{"compound": "Y4Pt2GeAs", "space_group": "Pm, monoclinic", "method": "r2SCAN", "net magnetic moment μ [Bohr magnetons per atom]": 0.0}
{"compound": "anatase TiO2", "method": "evGW0 from r²SCAN", "evGW0 direct band gap [eV]": 4.46, "measured": "smallest direct gap = 3.5 eV (anatase)"}
{"compound": "WCuGe24Si32P6", "space_group": "P1, triclinic", "method": "r2SCAN", "crystal density [g/cc]": 3.82, "signed distance to the hull of all other phases (positive above) [meV/atom]": 115, "atomisation energy per atom [eV/atom]": 4.23, "density of states at the Fermi level [per eV per atom]": 0.00}
{"compound": "InAl2As3 (33-1) surface", "space_group": "Cc, monoclinic", "method": "r²SCAN+rVV10", "γ_surf [J m-2]": 0.9}
{"compound": "Ba2OTe", "space_group": "P4/nmm, tetragonal", "method": "r2SCAN", "compression modulus [GPa]": 38}
{"compound": "IrTaO4", "space_group": "I4_1md, tetragonal", "method": "r2SCAN", "atomic volume [Å³/atom]": 11}
{"compound": "SrBi2O6", "space_group": "P-31m, trigonal", "method": "r2SCAN", "crystal density [g/cc]": 6.91, "signed distance to the hull of all other phases (positive above) [meV/atom]": 22, "atomisation energy per atom [eV/atom]": 4.06}
{"compound": "ZrNb5C6", "space_group": "C2/m", "method": "r2SCAN", "formation energy [eV/atom]": -0.7}
{"compound": "La3AgN (130) surface", "space_group": "Cmcm, orthorhombic", "method": "r2SCAN", "γ_surf [J m-2]": 0.7}
{"compound": "Mo5Ge3C", "space_group": "P6_3/mcm, hexagonal", "method": "r2SCAN", "crystal density [g/cc]": 9.34, "signed distance to the hull of all other phases (positive above) [meV/atom]": 78, "atomisation energy per atom [eV/atom]": 5.34, "density of states at the Fermi level [per eV per atom]": 0.65}
{"compound": "D8m W5Si3", "method": "r2SCAN", "shear modulus of elasticity [GPa]": 136, "Young modulus [GPa]": 352}
{"compound": "V3B2", "space_group": "P4/mbm, tetragonal", "method": "PBEsol", "calculated band-gap energy [eV]": 0.0, "measured": "band gap = 0 eV (metallic, no gap)"}
{"compound": "NaAcS2 (0001) surface", "space_group": "R-3m, rhombohedral", "method": "r2SCAN", "γ_surf [J m-2]": 0.4}
{"compound": "Fe3ZnB2", "space_group": "C2/m", "method": "r2SCAN", "formation energy [eV/atom]": -0.2}
{"compound": "Sr15ZnSn16O48", "space_group": "I-42m, tetragonal", "method": "HSE06", "calculated band-gap energy [eV]": 3.5}
{"compound": "Ba7MgTa16O48", "space_group": "Cm, monoclinic", "method": "B3LYP, of the electrons alone, at long wavelengths", "refractive index n": 1.868, "double refraction": 0.241}